DFT results

Mn3Fe26 in R3m by DFT (r2SCAN) -> theoretical density 7.67 g/cm³, energy relative to competing phases 140 meV atom⁻¹, cohesive energy per atom 4.38 eV atom⁻¹, total DOS at the Fermi energy 0.92 per eV per atom
SrC4H4O6·H2O in P2_1, No. 4 by r2SCAN+rVV10 -> theoretical density 2.39 g/cm³, energy relative to competing phases 120 meV atom⁻¹, cohesive energy per atom 4.93 eV atom⁻¹
MgBe2Se3 in Cc, No. 9 by DFT (r2SCAN) -> theoretical density 3.88 g/cm³, energy relative to competing phases 49 meV atom⁻¹, cohesive energy per atom 3.89 eV atom⁻¹
double perovskite NiMnSc2O6 by r2SCAN+U -> theoretical density 5.05 g/cm³, energy relative to competing phases 22 meV atom⁻¹
Fe8O9 in P-1 by r2SCAN+U -> theoretical density 5.47 g/cm³, energy relative to competing phases 46 meV atom⁻¹
Rb2VOF5 in Imm2, No. 44 by r2SCAN+U -> theoretical density 2.74 g/cm³, energy relative to competing phases 51 meV atom⁻¹
SrBeF4 in P21/c by r2SCAN+rVV10 -> theoretical density 3.96 g/cm³, energy relative to competing phases -57 meV atom⁻¹, cohesive energy per atom 5.52 eV atom⁻¹
Nb2FeB2 in P4/mbm, No. 127 by DFT (r2SCAN) -> theoretical density 7.65 g/cm³, energy relative to competing phases 17 meV atom⁻¹, cohesive energy per atom 6.63 eV atom⁻¹, total DOS at the Fermi energy 0.32 per eV per atom
CoGeAs in P2_1/c, No. 14 by DFT (r2SCAN) -> theoretical density 7.58 g/cm³, energy relative to competing phases 60 meV atom⁻¹, cohesive energy per atom 3.94 eV atom⁻¹, total DOS at the Fermi energy 0.31 per eV per atom
Ti4C3O in R-3m, No. 166 by DFT (r2SCAN) -> theoretical density 5.00 g/cm³, energy relative to competing phases 31 meV atom⁻¹, cohesive energy per atom 7.02 eV atom⁻¹, total DOS at the Fermi energy 0.35 per eV per atom
Fe4CoGa in P3m1, No. 156 by DFT (r2SCAN) -> theoretical density 8.15 g/cm³, energy relative to competing phases 47 meV atom⁻¹, cohesive energy per atom 4.48 eV atom⁻¹, total DOS at the Fermi energy 0.55 per eV per atom
Mn3Co20B6 in Fm-3m, No. 225 by DFT (r2SCAN) -> theoretical density 8.23 g/cm³, energy relative to competing phases 44 meV atom⁻¹, cohesive energy per atom 5.01 eV atom⁻¹, total DOS at the Fermi energy 0.75 per eV per atom
BaCoO2 in P3_121, No. 152 by r2SCAN+U -> theoretical density 5.63 g/cm³, energy relative to competing phases -2 meV atom⁻¹
Ti2V2C3 in R-3m, No. 166 by DFT (PBEsol) -> theoretical density 5.41 g/cm³, energy relative to competing phases 32 meV atom⁻¹, total DOS at the Fermi energy 0.33 per eV per atom
Ca7Sb3N2 in I4/mmm, No. 139 by r2SCAN+rVV10 -> theoretical density 3.81 g/cm³, energy relative to competing phases 29 meV atom⁻¹, cohesive energy per atom 4.05 eV atom⁻¹, total DOS at the Fermi energy 0.27 per eV per atom
Mg3MnTe4 in Pmn2_1, No. 31 by DFT (r2SCAN) -> theoretical density 3.97 g/cm³, energy relative to competing phases 11 meV atom⁻¹, cohesive energy per atom 3.12 eV atom⁻¹